Within HISS + one-dimensional multiphonon theory with HSE06 coupling, the H-Ga pair (H$_\text{i}$–Ga$_\text{Si}$) in 4H-SiC (quasi-cubic Si site, spin moment 1 μB in charge state -1 and 0 μB in charge state -2) (remark: one charge is never the lowest (negative U); the pair isn't bound at some charges; from an extrapolated curve; other routes probably dominate; such values missed their lab check badly, and real capture can be far faster) is found to have a hole capture cross-section σ$_{p}$ at 300 K via direct multiphonon emission, defect charge q = -2 before capture of 2.9e-18 cm².

Within HSE06 + one-dimensional multiphonon theory, a C-for-Al substitution (C$_\text{Al}$) in alpha-Al$_{2}$O$_{3}$ in R-3c, No. 167 (μ$_{tot}$(q = +2) = 1 μB, μ$_{tot}$(q = +1) = 0 μB) (remark: from an extrapolated curve; such values missed their lab check badly, and real capture can be far faster) is found to have a hole capture cross-section σ$_{p}$ at 300 K via direct multiphonon emission, defect charge q = +1 before capture of 4.2e-19 cm², a hole capture cross-section σ$_{p}$ at 150 K via direct multiphonon emission, defect charge q = +1 before capture of 4.7e-20 cm², a hole capture cross-section σ$_{p}$ at 450 K via direct multiphonon emission, defect charge q = +1 before capture of 1.3e-18 cm², a direct multiphonon hole capture coefficient at 300 K for the defect in charge state +1 of 3.3e-12 cm³/s and an activation energy of the hole capture cross section near 300 K for charge state +1 of 0.08 eV.

A K-for-Al substitution (K$_\text{Al}$) in wurtzite AlN in P6$_{3}$mc, No. 186 (μ$_{tot}$(q = 0) = 0 μB, μ$_{tot}$(q = -1) = 1 μB) was studied in r2SCAN + one-dimensional multiphonon theory with HSE06 coupling (remark: the spin is unsure; may be a broken-symmetry spin state; the carrier changes its orbital on the way; from an extrapolated curve; other routes probably dominate; depends on where the coupling is taken; such values missed their lab check badly, and real capture can be far faster), where its hole capture cross-section σ$_{p}$ at 300 K via direct multiphonon emission, defect charge q = -1 before capture equals 8.6e-16 cm².

Within HISS + one-dimensional multiphonon theory with HSE06 coupling, a Fe-for-Sn substitution (Fe$_\text{Sn}$) in rutile SnO$_{2}$ (μ$_{tot}$(q = 0) = 4 μB, μ$_{tot}$(q = -1) = 5 μB) (remark: from an extrapolated curve; other routes probably dominate; such values missed their lab check badly, and real capture can be far faster) is found to have a hole capture cross-section σ$_{p}$ at 300 K via direct multiphonon emission, defect charge q = -1 before capture of 2.2e-17 cm².

Within DD-r2SCAN + one-dimensional multiphonon theory with HSE06 coupling, the vacancy-Cu pair (Va$_\text{Zn}$–Cu$_\text{Zn}$) in wurtzite ZnO in P6$_{3}$mc, No. 186 (μ$_{tot}$(q = -1) = 2 μB, μ$_{tot}$(q = -2) = 1 μB, q = -1 in a metastable atomic configuration) (remark: the carrier changes its orbital on the way; other routes probably dominate; such values missed their lab check badly, and real capture can be far faster) is found to have a direct NMP electron capture cross section, 300 K, charge state -1 of 1.3e-22 cm².

Within HSE06 + one-dimensional multiphonon theory, a Pt-for-Zr substitution (Pt$_\text{Zr}$) in monoclinic ZrO$_{2}$ (μ$_{tot}$(q = -3) = 1 μB, μ$_{tot}$(q = -4) = 0 μB, q = -3 in a metastable atomic configuration) (remark: it has rearranged away from the named sites; one charge is never the lowest (negative U); the repulsion is overstated; such values missed their lab check badly, and real capture can be far faster) is found to have a direct NMP electron capture cross section, 300 K, charge state -3 of 1.3e-20 cm², a direct NMP electron capture cross section, 150 K, charge state -3 of 3.9e-22 cm², a direct NMP electron capture cross section, 450 K, charge state -3 of 6.5e-20 cm², an electron trapping coefficient at 300 K via direct multiphonon emission, trap charge state -3 prior to capture of 8.8e-14 cm³/s and an apparent activation energy for thermally activated electron capture, from σ$_{n}$(T) near 300 K, capture at charge -3 of 0.11 eV.

Within DD-r2SCAN + one-dimensional multiphonon theory with HSE06 coupling, the H-O pair (H$_\text{i}$–O$_\text{N}$) in α-GaN (μ$_{tot}$(q = +1) = 1 μB, μ$_{tot}$(q = 0) = 0 μB, q = 0 in a metastable atomic configuration) (remark: one charge is never the lowest (negative U); the pair isn't bound at some charges; near or past the s-wave limit, so it only shows fast capture; such values missed their lab check badly, and real capture can be far faster) is found to have a direct NMP electron capture cross section, 300 K, charge state +1 of 1.1e-12 cm².

The N-C pair (N$_\text{Si}$–C$_\text{Si}$) in diamond cubic Si in Fd-3m, No. 227 (μ$_{tot}$(q = 0) = 1 μB, μ$_{tot}$(q = -1) = 0 μB) was studied in HISS + one-dimensional multiphonon theory with HSE06 coupling (remark: other routes probably dominate; such values missed their lab check badly, and real capture can be far faster), where its direct NMP electron capture cross section, 300 K, charge state 0 equals 1.5e-17 cm².

A Rh-for-Ga substitution (Rh$_\text{Ga}$) in zinc-blende GaAs in F-43m, No. 216 (μ$_{tot}$(q = 0) = 2 μB, μ$_{tot}$(q = -1) = 3 μB) was studied in HISS + one-dimensional multiphonon theory with HSE06 coupling (remark: the spin is unsure; the carrier changes its orbital on the way; from an extrapolated curve; other routes probably dominate; such values missed their lab check badly, and real capture can be far faster), where its hole capture cross-section σ$_{p}$ at 300 K via direct multiphonon emission, defect charge q = -1 before capture equals 6.7e-18 cm².

Within HISS + one-dimensional multiphonon theory with HSE06 coupling, the vacancy-F pair (Va$_\text{O}$–F$_\text{O}$) in α-quartz SiO$_{2}$ in P3$_{2}$21, No. 154 (μ$_{tot}$(q = 0) = 1 μB, μ$_{tot}$(q = -1) = 0 μB, q = -1 in a metastable atomic configuration) (remark: such values missed their lab check badly, and real capture can be far faster) is found to have a direct NMP electron capture cross section, 300 K, charge state 0 of 1.4e-16 cm².

The Sn-C pair (Sn$_\text{Hf}$–C$_\text{O}$) in monoclinic HfO$_{2}$ (O sublattice position coordinated by 3 Hf atoms, mean separation 2.08 Å, total spin magnetization 1 μB (charge state +1), 2 μB (charge state 0)) was studied in HSE06 + one-dimensional multiphonon theory (remark: one charge is never the lowest (negative U); the spin is unsure; one vibration describes it poorly; from an extrapolated curve; other routes probably dominate; such values missed their lab check badly, and real capture can be far faster), where its direct NMP electron capture cross section, 300 K, charge state +1 equals 2.2e-20 cm², its direct NMP electron capture cross section, 150 K, charge state +1 equals 1.7e-23 cm², its direct NMP electron capture cross section, 450 K, charge state +1 equals 1.1e-18 cm², its electron trapping coefficient at 300 K via direct multiphonon emission, trap charge state +1 prior to capture equals 2.1e-13 cm³/s and its apparent activation energy for thermally activated electron capture, from σ$_{n}$(T) near 300 K, capture at charge +1 equals 0.28 eV.

A Co-for-In substitution (Co$_\text{In}$) in bixbyite In$_{2}$O$_{3}$ (at the In site with 6 O neighbors (average distance 2.18 Å), spin moment 1 μB in the +1 charge state and 2 μB in the 0 charge state, with the 0 charge state in a metastable structure) was studied in HISS + one-dimensional multiphonon theory with HSE06 coupling (remark: a lower electronic state was found; the host also self-traps holes; such values missed their lab check badly, and real capture can be far faster), where its hole capture cross-section σ$_{p}$ at 300 K via direct multiphonon emission, defect charge q = 0 before capture equals 1.8e-15 cm².

A Ru-for-Ti substitution (Ru$_\text{Ti}$) in rutile TiO$_{2}$ in P4$_{2}$/mnm, No. 136 (μ$_{tot}$(q = +1) = 3 μB, μ$_{tot}$(q = 0) = 2 μB, q = +1 in a metastable atomic configuration) was studied in HSE06 + one-dimensional multiphonon theory (remark: depends on the cell's size; the host also self-traps holes; other routes probably dominate; such values missed their lab check badly, and real capture can be far faster), where its hole capture cross-section σ$_{p}$ at 300 K via direct multiphonon emission, defect charge q = 0 before capture equals 1.2e-20 cm², its hole capture cross-section σ$_{p}$ at 150 K via direct multiphonon emission, defect charge q = 0 before capture equals 8.2e-21 cm², its hole capture cross-section σ$_{p}$ at 450 K via direct multiphonon emission, defect charge q = 0 before capture equals 1.9e-20 cm², its direct multiphonon hole capture coefficient at 300 K for the defect in charge state 0 equals 8.5e-14 cm³/s and its activation energy of the hole capture cross section near 300 K for charge state 0 equals 0.03 eV.

Interstitial O next to interstitial O in β-Si3N4 in P63/m (net spin 0 μB at charge 0 and 1 μB at charge -1, in a metastable form at charge 0) was studied in HISS + one-dimensional multiphonon theory with HSE06 coupling (remark: from an extrapolated curve; such values missed their lab check badly, and real capture can be far faster), where its hole capture cross-section σ$_{p}$ at 300 K via direct multiphonon emission, defect charge q = -1 before capture equals 4.4e-15 cm².

Within HSE06 + one-dimensional multiphonon theory, a Hg-for-Mg substitution (Hg$_\text{Mg}$) in MgO in Fm-3m, No. 225 (μ$_{tot}$(q = 0) = 0 μB, μ$_{tot}$(q = -1) = 1 μB) (remark: near or past the s-wave limit, so it only shows fast capture; such values missed their lab check badly, and real capture can be far faster) is found to have a direct NMP electron capture cross section, 300 K, charge state 0 of 1.6e-13 cm², a direct NMP electron capture cross section, 150 K, charge state 0 of 2.4e-13 cm², a direct NMP electron capture cross section, 450 K, charge state 0 of 1.3e-13 cm², an electron trapping coefficient at 300 K via direct multiphonon emission, trap charge state 0 prior to capture of 3.2e-06 cm³/s and an apparent activation energy for thermally activated electron capture, from σ$_{n}$(T) near 300 K, capture at charge 0 of -0.02 eV.